Computed values

InI (010) with a ZrW2 (100) overlayer was studied in r²SCAN+rVV10, where its shortest film–substrate distance equals 2.82 Å and its dipole potential step across the interface equals 0.48 eV. NaH (100) with a V2GaC (0001) overlayer was studied in r²SCAN+rVV10, where its shortest film–substrate distance equals 1.82 Å and its dipole potential step across the interface equals 4.21 eV. Within r²SCAN+rVV10, Sb2S3 (100) with a WP2 (111) overlayer is found to have a shortest film–substrate distance of 2.17 Å and a dipole potential step across the interface of -0.27 eV. CaAgP (10-10) with a MnPt (110) overlayer was studied in r²SCAN+rVV10, where its shortest film–substrate distance equals 2.46 Å and its dipole potential step across the interface equals 1.17 eV. Within r²SCAN+rVV10, P6/mmm YSi2(10-10) on I4/mmm Cs2HgO2(001) is found to have a shortest film–substrate distance of 3.62 Å and a dipole potential step across the interface of 1.79 eV. Within r²SCAN+rVV10, Ag2O3 (010) with a Hf3Si2 (100) overlayer is found to have a shortest film–substrate distance of 1.63 Å and a dipole potential step across the interface of -1.95 eV. Within r²SCAN+rVV10, Pm-3m MgAu(100) on R-3m Sb2Te3(0001) is found to have a shortest film–substrate distance of 2.77 Å and a dipole potential step across the interface of -0.79 eV. Within r²SCAN+rVV10, CuScS2 (11-20) with a PtGe2 (101) overlayer is found to have a shortest film–substrate distance of 2.33 Å and a dipole potential step across the interface of -0.23 eV.